Q: What does r2SCAN+rVV10 give for SrSnSb2 in I4/mcm, No. 140?
A: The interband contribution to ε_2 at 3 eV is 16 and the interband contribution to ε_2 at 5 eV is 7.4.